[r2SCAN] Zr4C3N [R-3m]: R at λ = 450 nm = 38 %, R at λ = 550 nm = 38 %, R at λ = 633 nm = 31 %, R at λ = 650 nm = 29 %
[r2SCAN] MnCoNiZn [F-43m]: R at λ = 450 nm = 43 %, R at λ = 550 nm = 57 %, R at λ = 633 nm = 60 %, R at λ = 650 nm = 59 %
[r2SCAN] CrFe2B4 [Immm]: R at λ = 450 nm = 47 %, R at λ = 550 nm = 48 %, R at λ = 633 nm = 52 %, R at λ = 650 nm = 52 %
[r2SCAN] Pd4Au3Al2 [C2/m]: R at λ = 450 nm = 49 %, R at λ = 550 nm = 58 %, R at λ = 633 nm = 62 %, R at λ = 650 nm = 63 %
[r2SCAN] BaSrMg2In2 [P-3m1]: R at λ = 450 nm = 48 %, R at λ = 550 nm = 46 %, R at λ = 633 nm = 55 %, R at λ = 650 nm = 57 %
[r2SCAN] Y4MgZn2Ga [R-3m]: R at λ = 450 nm = 56 %, R at λ = 550 nm = 53 %, R at λ = 633 nm = 50 %, R at λ = 650 nm = 50 %
[r2SCAN] Zr6FeZn2 [P-62m]: R at λ = 450 nm = 55 %, R at λ = 550 nm = 55 %, R at λ = 633 nm = 55 %, R at λ = 650 nm = 55 %
[r2SCAN] Zr3Rh9Sn3Si2 [P-62m]: R at λ = 450 nm = 48 %, R at λ = 550 nm = 50 %, R at λ = 633 nm = 51 %, R at λ = 650 nm = 52 %
[r2SCAN] NbFe4Si2 [P42/mnm]: R at λ = 450 nm = 53 %, R at λ = 550 nm = 57 %, R at λ = 633 nm = 55 %, R at λ = 650 nm = 55 %
[r²SCAN+rVV10] ZrTeSe2 [P2_1/m]: R at λ = 450 nm = 37 %, R at λ = 550 nm = 39 %, R at λ = 633 nm = 42 %, R at λ = 650 nm = 43 %
[r2SCAN] Ag5Se [P-62m]: R at λ = 450 nm = 47 %, R at λ = 550 nm = 49 %, R at λ = 633 nm = 48 %, R at λ = 650 nm = 48 %
[r2SCAN] Mg2In3Sn2 [P-1]: R at λ = 450 nm = 86 %, R at λ = 550 nm = 86 %, R at λ = 633 nm = 85 %, R at λ = 650 nm = 85 %